Computed values

Ta5P6 in P63/mcm / SevenNet-0 (machine-learned potential) / energy of formation -0.82 eV per atom
molybdenum tungsten oxide MoWO₆ in P4mm, +1.5% isotropic strain within the (001) plane / r²SCAN / volume 14.3 Å³ per atom
Pt2Bi in P4/nmm / AM05 / density of states within about 0.2 eV of the Fermi level 0.513 states/eV per atom
ZrNBr, two-dimensional crystal / PBEsol / electron affinity 4.57 eV
ZrSi₂O₆ in C222, under 12 GPa / HSE06 / theoretical smallest direct gap 6.103 eV
Sb₂RuFeO₆ in R3 / PET-OMat-S (machine-learned potential) (remark: without LO-TO splitting) / top optical phonon 621 cm⁻¹
In6Sb5N in P31m, -2.4% biaxial strain in the (0001) plane / PBEsol / volume 29.3 Å³ per atom
Mg2WB6 in P6/mmm, +2% biaxial strain in the (0001) plane / PBE / density of states within about 0.2 eV of the Fermi level 0.261 states/eV per atom
TiWCN in P3m1 / PET-MAD-S 1.6 (machine-learned potential) / volume 10.3 Å³ per atom
LaB₁₂Ge in P4/mmm / MACE-MPA-0 (machine-learned potential) / shear modulus (Hill average) 46.78 GPa / Young's modulus (Hill average) 129.7 GPa / elastic constant C11 364.9 GPa / elastic constant C12 105.8 GPa / elastic constant C13 99.83 GPa / elastic constant C33 365.5 GPa
Li2SbBiO6 in R3 / mBJ / mean electron mass 0.72 electron masses
thortveitite-type Zn₂V₂O₇ / LDA / theoretical band gap 1.80 eV
Ge₂SSe, two-dimensional crystal / PBEsol / lattice constant a 3.848 Å / lattice constant b 4.038 Å / mean distance to the nearest neighbour 2.443 Å / height between the outermost atoms 2.493 Å / shortest distance from Se to its first shell of neighbours 2.516 Å / longest distance from Se to its first shell of neighbours 2.640 Å
iridium nickel silicide IrNiSi₄ in R3̄m / PET-OMat-S (machine-learned potential) / lowest optical phonon at the zone centre (negative if imaginary) 86.58 cm⁻¹
WNbS₃Se in P3m1 / LDA+SOC / density of states within about 0.2 eV of the Fermi level 0.457 states/eV per atom
strontium calcium platinum oxide SrCaPt₆O₈ in Pm3̄ / MACE-MPA-0 (machine-learned potential) / energy of formation -1.18 eV per atom
lead germanide PbGe₂ in P3̄m1 / PBEsol / density of states within about 0.2 eV of the Fermi level 0.154 states/eV per atom
Hg₂Zn₂SeSTe₂ in P3m1, +3% strain applied along the [0001] axis / B3LYP / theoretical band gap 0.82 eV
Ga2Al2As3Bi in Pm, +1.5% biaxial strain in the (001) plane / PBE / energy relative to the unstrained cell 4.303 meV/atom / mean in-plane stress, positive in tension 1.746 GPa
MnFeP₂S₆ in C2, +2.25% strain applied along the [010] axis / rev-vdW-DF2 / volume 19.2 Å³ per atom
Y2ScInN4 in Cm / PW91 / theoretical band gap 0.99 eV
AuInClBr in Amm2 / rev-vdW-DF2 / energy of formation -0.53 eV per atom
cobalt nickel silicide CoNi₄Si₁₀ in I4/m, -1% isotropic strain within the (001) plane / GFN1-xTB (tight binding) / volume 14.9 Å³ per atom
LuNbO4 in P2/c / PBEsol / energy of formation -3.20 eV per atom
In2GaAsSb2 in P3m1, +2% uniaxial strain along [1-100] / PBE / lattice constant a 4.551 Å / lattice constant c 10.97 Å / density 5.285 g/cm³ / mean distance to the nearest neighbour 2.698 Å / shortest distance from Sb to its first shell of neighbours 2.687 Å / longest distance from Sb to its first shell of neighbours 2.881 Å
titanium tin sulfide TiSnS₄ in P3m1, under uniaxial strain of -2.25% in the [112̄0] direction, other dimensions fixed / vdW-DF-C09 / theoretical band gap 0.20 eV
ErNdFeAs2 in C2/m / PBE / lattice constant a 10.95 Å / lattice constant b 4.134 Å / lattice constant c 10.70 Å / β of the conventional cell 120.5 °
strontium chromium vanadium oxide Sr₅Cr₂V₃O₁₄ in P1 / PBE+U / lattice constant a 5.688 Å / lattice constant b 5.707 Å / lattice constant c 11.83 Å
Ni₂GeSi in Pmc2₁, -1.2% strain applied along the [100] axis / PBEsol / lattice constant a 3.379 Å / lattice constant b 5.653 Å / lattice constant c 5.211 Å / density 7.277 g/cm³ / mean distance to the nearest neighbour 2.290 Å / shortest distance from Si to its first shell of neighbours 2.266 Å
hafnium ruthenium niobium nitride HfRu₃Nb₂N₆ in P3m1 / PBEsol (remark: doubtful) / energy of formation -0.42 eV per atom
Ca3SiSe in P3m1 / r²SCAN+SOC / energy of formation -0.96 eV per atom
Ta3N5 in Imm2, +3% biaxial strain in the (001) plane, other dimensions held / HSE06@PBE / theoretical band gap 2.52 eV